Calculated properties

At the r2SCAN+rVV10 level, polar orthorhombic (Pca21) ZrO2 with Gd on 6.25% of the cation sites, Si on 3.12% of the cation sites and compensating vacancies on 1.56% of the O sites (stress-free, one quasi-random Zr29Gd2SiO63 cell, uniform polarization reversal through the tetragonal structure) (remark: 4f levels left out) shows a volume per cation at the transition state of 34.21 Å3 and a theoretical band gap (at the transition state) of 4.03 eV.
According to r2SCAN+rVV10, zinc blende AlN with Sc on 16.7% of the cation sites (stress-free, one quasi-random Al40Sc8N48 cell) has a cell volume per cation of 22.00 Å3.
At the r2SCAN+rVV10 level, Hf0.5Zr0.5O2 with the monoclinic P21/c structure, Ba acceptors on 3.12% of the cation sublattice, O-site vacancies (1.56%) providing charge compensation (lattice-matched to the polar phase's (001) plane under +2% biaxial strain, own minimum-energy orientation, cation disorder from a single Zr16Hf15BaO63 SQS) shows a cell volume per cation of 35.11 Å3 and an in-plane film stress, averaged over the two in-plane directions (tensile > 0) of -0.6 GPa.
At the r2SCAN+rVV10 level, Ga0.75Sc0.25N (wurtzite), Gd content 16.7% of cation sites (fully relaxed Ga28Sc12Gd8N48 supercell, one special quasi-random structure) shows a cell volume per cation of 26.09 Å3, a ratio of lattice constants c/a of 1.540 and a mean u parameter of 0.3935.
According to r2SCAN+rVV10, Ba-doped tetragonal (P42/nmc) ZrO2 with Ba on 6.25% of cation sites and compensating vacancies on 3.12% of O sites (fully relaxed Zr30Ba2O62 supercell, one special quasi-random structure) (remark: the tetragonal cell is distorted, and is tetragonal only on average) has a cell volume per cation of 34.40 Å3.
According to r2SCAN+rVV10, wurtzite GaN co-doped with Ca (25% of cation sites) and Zr (25% of cation sites) (fully relaxed, one Ga24Ca12Zr12N48 SQS, lowest unconstrained polarization switching pathway found for 48 f.u.) has a volume per cation at the transition state of 27.36 Å3, a transition-state c/a ratio of 1.457 and a theoretical band gap (at the transition state) of 1.67 eV.
At the r2SCAN+rVV10 level, Yb-doped tetragonal (P42/nmc) Hf0.5Zr0.5O2 with Yb on 12.5% of cation sites and compensating vacancies on 3.12% of O sites (fully relaxed Hf14Zr14Yb4O62 supercell, one special quasi-random structure) shows a cell volume per cation of 33.39 Å3.
At the r2SCAN+rVV10 level, In-doped tetragonal (P42/nmc) HfO2 with In on 12.5% of cation sites and compensating vacancies on 3.12% of O sites (fully relaxed Hf28In4O62 supercell, one special quasi-random structure) (remark: the tetragonal cell is distorted, and is tetragonal only on average) shows a cell volume per cation of 33.05 Å3.
According to r2SCAN+rVV10, polar orthorhombic (Pca21) HfO2 with Al on 6.25% of the cation sites and Nb on 6.25% of the cation sites ((001) film, εxx = εyy = -2%, single SQS cell (Hf28Al2Nb2O64)) has a cell volume per cation of 31.83 Å3, an average anion off-centering along the polar direction, relative to the fluorite sites of 0.280 angstrom and an in-plane film stress, averaged over the two in-plane directions (tensile > 0) of -9.7 GPa.
According to r2SCAN+rVV10, layered hexagonal AlN with Zr donors on 12.5% of the cation sublattice and compensating metal-site vacancies on 4.17% of it, flat layers imposed (fully relaxed Al40Zr6N48 supercell, one special quasi-random structure) has a cell volume per cation of 20.66 Å3 and a ratio of lattice constants c/a of 1.270.
At the r2SCAN+rVV10 level, polar orthorhombic (Pca21) ZrO2 with Ti on 3.12% of the cation sites (stress-free, one quasi-random Zr31TiO64 cell, uniform polarization reversal with oxygen crossing the cation planes, through Pbcm) shows a volume per cation at the transition state of 32.89 Å3 and a theoretical band gap (at the transition state) of 3.62 eV.
At the r2SCAN+rVV10 level, polar Pca2₁ Hf0.5Zr0.5O2 containing La on 18.8% of cation sites together with compensating O-site vacancies on 4.69% of O sites (fully relaxed Hf13Zr13La6O61 supercell, one special quasi-random structure) (remark: the polar phase is strongly distorted) shows a cell volume per cation of 35.39 Å3 and an average anion off-centering along the polar direction, relative to the fluorite sites of 0.232 angstrom.
According to r2SCAN+rVV10, wurtzite AlN co-doped with Ca (8.33% of cation sites) and Si (8.33% of cation sites) ((0001)-oriented film at -2% biaxial strain, single Al40Ca4Si4N48 special quasirandom structure, lowest unconstrained polarization-switching path found for 48 formula units) has a volume per cation at the transition state of 20.99 Å3, a transition-state c/a ratio of 1.663 and a theoretical band gap (at the transition state) of 3.49 eV.
At the r2SCAN+rVV10 level, polar Pca2₁ HfO2 containing Sr on 3.12% of cation sites together with compensating O-site vacancies on 1.56% of O sites (film orientation (001), biaxial strain 0%, one Hf31SrO63 SQS, switching path: uniform, via Pbcm, oxygen through the cation planes) shows a volume per cation at the transition state of 32.68 Å3 and a theoretical band gap (at the transition state) of 3.88 eV.
According to r2SCAN+rVV10, layered hexagonal (held flat) GaN with Er on 4.17% of the cation sites (stress-free, one quasi-random Ga46Er2N48 cell) has a cell volume per cation of 22.59 Å3 and a ratio of lattice constants c/a of 1.411.
According to r2SCAN+rVV10, zinc-blende-type GaN alloyed with Ca and Ti at cation fractions of 12.5% and 12.5%, respectively (fully relaxed Ga36Ca6Ti6N48 supercell, one special quasi-random structure) has a cell volume per cation of 24.20 Å3.
According to r2SCAN+rVV10, (La,Nb)-codoped HfO2 in the non-polar Pbcn phase, with La on 3.12% and Nb on 3.12% of cation sites (fully relaxed Hf30LaNbO64 supercell, one special quasi-random structure) has a cell volume per cation of 36.66 Å3.
According to r2SCAN+rVV10, layered hexagonal (held flat) ZnO with Ti on 2.08% of the cation sites and compensating vacancies on 2.08% of the cation sites (stress-free, one quasi-random Zn46TiO48 cell) has a cell volume per cation of 22.43 Å3 and a ratio of lattice constants c/a of 1.302.
According to r2SCAN+rVV10, Pca21-phase ZrO2 doped with 6.25% La and 3.12% Ce (cation-site basis) and containing 1.56% compensating O vacancies (O-site basis) (stress-free, single Zr29La2CeO63 special quasirandom structure, collective polarization reversal through the nonpolar tetragonal intermediate) has a volume per cation at the transition state of 34.92 Å3 and a theoretical band gap (at the transition state) of 2.48 eV.
At the r2SCAN+rVV10 level, polar orthorhombic (Pca21) HfO2 with Ti on 25% of the cation sites (stress-free, one quasi-random Hf24Ti8O64 cell) shows a cell volume per cation of 31.98 Å3 and an average anion off-centering along the polar direction, relative to the fluorite sites of 0.273 angstrom.
At the r2SCAN+rVV10 level, GaN in the flat-layer P6_3/mmc-type hexagonal structure (planarity imposed), with Ca on 4.17% and Ta on 2.08% of cation sites (fully relaxed Ga45Ca2TaN48 supercell, one special quasi-random structure) shows a cell volume per cation of 22.60 Å3 and a ratio of lattice constants c/a of 1.403.
At the r2SCAN+rVV10 level, polar orthorhombic (Pca21) Hf0.5Zr0.5O2 with Mg on 3.12% of the cation sites and compensating vacancies on 1.56% of the O sites ((111) film at +2% biaxial strain, one quasi-random Zr16Hf15MgO63 cell, uniform polarization reversal through the tetragonal structure) shows a volume per cation at the transition state of 33.99 Å3 and a theoretical band gap (at the transition state) of 4.45 eV.
At the r2SCAN+rVV10 level, vacancy-compensated Si-doped rocksalt AlN (Si on 6.25% and vacancies on 2.08% of all cation sites) (fully relaxed Al44Si3N48 supercell, one special quasi-random structure) shows a cell volume per cation of 16.29 Å3.
At the r2SCAN+rVV10 level, AlN in the flat-layer P6_3/mmc-type hexagonal structure (planarity imposed), 27.1% of cation sites occupied by Sc (epitaxially strained to the (0001) plane of the wurtzite phase at +1% biaxial strain, single Al35Sc13N48 SQS) shows a cell volume per cation of 20.36 Å3, a ratio of lattice constants c/a of 1.356 and an in-plane film stress, averaged over the two in-plane directions (tensile > 0) of -21.7 GPa.
At the r2SCAN+rVV10 level, layered hexagonal (held flat) GaN with Sc on 25% of the cation sites (clamped to the wurtzite phase's (0001) plane at -3% biaxial strain, one quasi-random Ga36Sc12N48 cell) shows a cell volume per cation of 23.88 Å3, a ratio of lattice constants c/a of 1.733 and an in-plane film stress, averaged over the two in-plane directions (tensile > 0) of -24.4 GPa.
According to r2SCAN+rVV10, polar orthorhombic (Pca21) ZrO2 with La on 6.25% of the cation sites and Nb on 6.25% of the cation sites (stress-free, one quasi-random Zr28La2Nb2O64 cell, lowest unconstrained path found for polarization reversal in 32 formula units) has a volume per cation at the transition state of 34.64 Å3 and a theoretical band gap (at the transition state) of 3.72 eV.
According to r2SCAN+rVV10, layered hexagonal (held flat) GaN with Lu on 8.33% of the cation sites (clamped to the wurtzite phase's (0001) plane at -2% biaxial strain, one quasi-random Ga44Lu4N48 cell) has a cell volume per cation of 24.11 Å3, a ratio of lattice constants c/a of 1.770 and an in-plane film stress, averaged over the two in-plane directions (tensile > 0) of -18.9 GPa.
At the r2SCAN+rVV10 level, co-substituted antipolar Pbca-HfO2 with Al at a cation fraction of 6.25% and F at an anion fraction of 3.12% (fully relaxed Hf30Al2O62F2 supercell, one special quasi-random structure) shows a cell volume per cation of 32.55 Å3.
At the r2SCAN+rVV10 level, polar Pca2₁ Hf0.5Zr0.5O2 containing Sc on 6.25% of cation sites together with compensating O-site vacancies on 1.56% of O sites ((001) layer under equibiaxial strain of 0%, one Hf15Zr15Sc2O63 special quasi-random cell, domain-wall-free switching with interchange of spacer and polar sublayers) shows a volume per cation at the transition state of 33.53 Å3 and a theoretical band gap (at the transition state) of 4.30 eV.
According to r2SCAN+rVV10, Ga0.75Sc0.25N (wurtzite), In content 12.5% of cation sites (fully relaxed Ga30Sc12In6N48 supercell, one special quasi-random structure) has a cell volume per cation of 24.96 Å3, a ratio of lattice constants c/a of 1.590 and a mean u parameter of 0.3835.
At the r2SCAN+rVV10 level, Pca2₁ Hf0.5Zr0.5O2 with 6.25% Ti on the cation sites ((111)-oriented film at +2% epitaxial strain, biaxial, one Hf15Zr15Ti2O64 special quasirandom structure, uniform switching through the t-phase) shows a volume per cation at the transition state of 33.80 Å3 and a theoretical band gap (at the transition state) of 3.51 eV.
According to r2SCAN+rVV10, polar orthorhombic (Pca21) Hf0.5Zr0.5O2 with Y on 6.25% of the cation sites, Ti on 3.12% of the cation sites and compensating vacancies on 1.56% of the O sites (stress-free, one quasi-random Zr15Hf14Y2TiO63 cell, lowest unconstrained path found for polarization reversal in 32 formula units) has a volume per cation at the transition state of 33.78 Å3 and a theoretical band gap (at the transition state) of 3.31 eV.